Computed values

HfTaB₂ (P4/mmm, #123)
functional: r2SCAN
bulk modulus B0: 219 GPa

Heusler NbRu₂Al
functional: PET-OMat-S (machine-learned potential)
bulk modulus B0: 224 GPa

GaAlPSb (Pmm2, #25)
functional: r2SCAN
bulk modulus B0: 68 GPa

2H graphite (carbon)
functional: GFN1-xTB (tight binding)
bulk modulus B0: 181 GPa
measured: bulk modulus = 36 GPa (graphite)

CoCu₃ (P6̄m2, #187)
functional: MACE-MPA-0 (machine-learned potential)
bulk modulus B0: 144 GPa

BaZrSi₂ (Amm2, #38)
functional: MACE-MPA-0 (machine-learned potential)
bulk modulus B0: 48 GPa

half-Heusler ScPtSb (F4̄3m, #216)
functional: r2SCAN
bulk modulus B0: 122 GPa

SnSi₃ (P3m1, #156)
functional: LDA
bulk modulus B0: 78 GPa

indium nitride
functional: PBE+D3
bulk modulus B0: 125 GPa
measured: bulk modulus = 144 GPa (wurtzite, X-ray diffraction)

Mg₃InGaO₆ (R3m, #160)
functional: MACE-MPA-0 (machine-learned potential)
bulk modulus B0: 130 GPa

CsRbSn₂I₆ (P4/mmm, #123)
functional: PET-OMat-S+D3(BJ) (machine-learned potential)
bulk modulus B0: 18 GPa

Lu₃InS₄ (Pm3̄m, #221)
functional: PBE
bulk modulus B0: 81 GPa

SnGe₂SiO₈ (Pmmm, #47)
functional: MACE-MPA-0 (machine-learned potential)
bulk modulus B0: 209 GPa

In₆P₃AsSb₂ (Pm, #6)
functional: SevenNet-0 (machine-learned potential)
bulk modulus B0: 42 GPa

Ga₃B₃N₅As (Cm, #8)
functional: MACE-MPA-0 (machine-learned potential)
bulk modulus B0: 90 GPa

CaSrSn₂O₆ (P4/mmm, #123)
functional: MACE-MPA-0 (machine-learned potential)
bulk modulus B0: 146 GPa

In₂PAs (Pm, #6), Pm-ordered, unlike-pair fraction 44%
functional: PET-OMAD-S (machine-learned potential)
bulk modulus B0: 59 GPa

AuBe (P2₁3, #198)
functional: PBEsol
bulk modulus B0: 166 GPa

Hf2ZrCN2 (P-3m1)
functional: PET-OMat-S (machine-learned potential)
bulk modulus B0: 240 GPa

PbMgSSe (P4/mmm, #123)
functional: PBEsol
bulk modulus B0: 60 GPa

TaNbN₂ (P4/mmm, #123)
functional: SevenNet-l3i5 (machine-learned potential)
bulk modulus B0: 321 GPa

K2PtCl6-type Rb₂WCl₆
functional: PBEsol
bulk modulus B0: 14 GPa

B2 ruthenium aluminide
functional: PBEsol
bulk modulus B0: 221 GPa
measured: bulk modulus = 208 GPa

Sc₃InN₄ (R3̄m, #166)
functional: PET-MAD-S 1.6 (machine-learned potential)
bulk modulus B0: 195 GPa

Pt₂Ni₂GeSi₃ (Pm, #6)
functional: MACE-MPA-0 (machine-learned potential)
bulk modulus B0: 157 GPa

Fe4Co3Pt (P4/mmm)
functional: EAM (force field)
remark: doubtful: it relaxed to a cell whose proportions differ from the given one's by over 8%
bulk modulus B0: 218 GPa

tantalum arsenide (I4₁md, #109)
functional: PET-OMat-S (machine-learned potential)
bulk modulus B0: 175 GPa

PdPtBr₄ (Pc, #7)
functional: PBEsol
bulk modulus B0: 11 GPa

SrIn₂SbP (P6₃mc, #186), with the lattice vectors of CaIn₂SbP
functional: MACE-MPA-0 (machine-learned potential)
bulk modulus B0: 51 GPa

Sc₂GaN₃ (P4/mmm, #123), with the lattice vectors of Sc₂AlN₃
functional: r2SCAN
bulk modulus B0: 243 GPa

Bi₃Te₂O (P3̄m1, #164)
functional: PBE+D3(BJ)
bulk modulus B0: 52 GPa

MgZnSe2 (R3m)
functional: PET-OMAD-S (machine-learned potential)
bulk modulus B0: 53 GPa